DFT results

DFT-PBEsol gives grain boundary diffusion of F along the Σ5 (210)[001] symmetric tilt grain boundary in fcc Al (remark: the same calculation in r2SCAN missed its lab check) a F–V pair migration energy along [001] (Al sites) of 0.49 eV, a F–V pair migration energy along [1-20] (Al sites) of 0.49 eV, a migration activation energy Em of the F interstitial along [001] of 0.22 eV and a migration activation energy Em of the F interstitial along [1-20] of 0.35 eV.